First-principles data

one-shot HSE06 on r2SCAN+rVV10 orbitals and geometries predicts that a freestanding (001)-oriented ZrO2 thin film 6 cation layers thick, cut from the ferroelectric orthorhombic Pca2_1 phase (c as polar axis, N and F replacing O on the (+) and (−) surfaces respectively, 1 each per 27 Å² cell) (remark: this method missed its lab check; the k-mesh can miss a band edge) has an IE from the bulk valence band edge (P⁺ face) of 8.86 eV and an ionization energy from the bulk VBM at the negative polar surface of 8.36 eV.

LAK on r2SCAN geometries predicts that an O atom (bonded to 2 Ga and 1 Zn at 1.84 to 2.04 Å) in amorphous oxide with a metal composition of In:Ga:Zn = 1:3:2 (non-defective cell, melt-quench realization 1) (remark: such values missed their lab check; a learned potential made the glass) has a NQCC C_Q for ¹⁷O of -5.00 MHz.

rev-vdW-DF2 predicts that substitutional OH on the Se site in a freestanding 2H-MoSe2 monolayer has a q at E_F = E_VBM + E_g/2 of 1 e.

DFT (LDA) predicts that t-phase ZrO2 (space group P42/nmc) with 3.12 cation% Ge and 3.12 cation% Ti (fully relaxed, single Zr30GeTiO64 SQS) (remark: the same calculation in r2SCAN+rVV10 missed its lab check; the cell is held, and may deform if free) has a mean static dielectric constant at fixed strain of 37.3, a lowest eigenvalue of the clamped static dielectric tensor of 22.8, a median principal value of the static relative permittivity tensor, constant strain of 41.9 and a largest principal static dielectric constant at fixed strain of 47.2.

PBE0-D3(BJ)//ωB97X-D3(BJ) gives the vapor-phase conversion of RhCl(PF3)2 into RhH(CH3O)Cl(PF3)2 via CH3OH oxidative addition (remark: the same calculation in ωB97M-V missed its lab check on transition metals' reaction enthalpies; a species has a lower, rearranged form) a ΔH of reaction at 298 K of 19.9 kJ/mol.

harmonic transition-state theory on rev-vdW-DF2 gives the reaction cyclo[CH(CH2CH3)CH2CH2CH2CH2]* → cyclo[C(CH2CH3)CH2CH2CH2CH2]* + H* on Al-terminated RuAl(100) (remark: this method missed its lab check on barriers) a log10(k_1/s⁻¹), forward step, T = 200 °C of -3.4, a log10(k_1/s⁻¹), forward step, T = 300 °C of -0.7, a log10(k_1/s⁻¹), forward step, T = 400 °C of 1.2, a 300 °C reverse rate constant per site at unit coverages, log10(k/s⁻¹) of 1.2 and a log10 of the reaction probability per gas-surface collision at 300 °C of -12.6.

rev-vdW-DF2 predicts that an adlayer of TiCp on N/Ti-terminated TiN(100) (1.07 nm² of surface per periodic cell) (remark: not checked against measurements) has an E_f per adsorbate at 0.9 nm⁻² (average, referenced to Ti(s), CH4(g) and H2(g)) of 5.22 eV, an E_f per adsorbate at 2.8 nm⁻² (average, referenced to Ti(s), CH4(g) and H2(g)) of 4.32 eV, an E_f per adsorbate at 3.7 nm⁻² (average, referenced to Ti(s), CH4(g) and H2(g)) of 4.28 eV, an E_f per adsorbate at 4.7 nm⁻² (average, referenced to Ti(s), CH4(g) and H2(g)) of 4.74 eV and an E_f per adsorbate at 5.6 nm⁻² (average, referenced to Ti(s), CH4(g) and H2(g)) of 5.13 eV.

ωB97M-V//ωB97X-D3(BJ) gives the gas-phase dissociation tBu-amd⁺ (rearranged) → (CH3)3CNCNC(CH3)3⁺ + CH3 (parent molecule: the neutral radical of the N,N'-di-tert-butylacetamidinato ligand) (remark: not checked against measurements) a dissociation energy D_0 of 3.72 eV.

r2SCAN+rVV10 + transition-state theory with a kT/h prefactor predicts that V_O near the a-SiO2/a-InGaZnO4 interface (5.5 Å into the amorphous SiO2 from interface 1, total charge 0, reaction: Si-Si + H2 → Si-H + H-Si) (remark: one path at one site in one model; may include a change elsewhere in the stack; not checked against measurements) has a lg(k_f/s⁻¹), ZPE-corrected, at 125 °C of -15.9, a lg(k_f/s⁻¹), ZPE-corrected, at 400 °C of -3.9, a log10 of the ZPE-corrected reverse rate constant in s⁻¹ at 125 °C of -19.4 and a log10 of the ZPE-corrected reverse rate constant in s⁻¹ at 400 °C of -6.0.

r2SCAN+rVV10 gives the etch step F2(g) → F (on a further Si and a further Si) + F (on a further Si), with the surface's Si-Si parted (the first reaction of F2 near the Si-Si back bond of (*Si)SiF3; once the site has reacted with 2 F2; Ge in place of one of the site's Si neighbours) on dimer-reconstructed Si(100)-(2×1) surface with each dimer atom capped by one F (simulation cell with a 1.18 nm² cross-section parallel to the surface) (remark: this method missed its lab check on barriers; a ligand bridges two atoms, which the equation doesn't show; another bond may react more easily; the saddle may be that of another motion) a reverse activation barrier, E_a,rev of 5.77 eV.

PBEsol ΔSCF on r2SCAN+rVV10 geometries gives an N atom (in C5H9N2, which has no bond to the surface; bonded to 3 C; one of 2 alike) of reacted 1,3-dimethylimidazol-2-ylidene (turned into C5H9N2 (with H from the slab, with no bond to the surface)) on a-SiO2 (4.1 OH/nm²) (θ = 0.69 nm⁻²) (remark: its lab check passed, but had no case like this; one small patch, and a learned potential made the glass; the surface is metastable, as it has a lower form; other products may be lower) a N 1s binding energy (referenced to the vacuum level of the adsorbate-free surface, calibrated to one measured line) of 407.69 eV.

scalar-relativistic PBE0 predicts that an isolated neutral Al–Tc atom pair (lowest-lying state found, measured from the free-atom dissociation limit) (remark: not checked against measurements) has an interatomic potential energy U(r) at r = 1.1 Å of 62.16 eV, an interatomic potential energy U(r) at r = 1.2 Å of 39.84 eV, an interatomic potential energy U(r) at r = 1.3 Å of 25.20 eV, an interatomic potential energy U(r) at r = 1.4 Å of 15.83 eV, an interatomic potential energy U(r) at r = 1.5 Å of 9.589 eV and an interatomic potential energy U(r) at r = 1.6 Å of 5.371 eV.